DFT results

With r2SCAN+rVV10, we obtain for Pt(MeCp)Me3 adsorbed on AlN(0001), with NH2 on three in four of the top Al atoms and NH3 on the rest (molecularly adsorbed at 1.00 per nm²) (remark: the slab has an unscreened polarization field) a deformation energy of the surface of 0.01 eV, an adsorbate deformation energy of 0.02 eV, an interaction energy of the deformed adsorbate and surface of -0.63 eV and a nonlocal correlation contribution to the adsorption energy (dispersion) of -0.44 eV.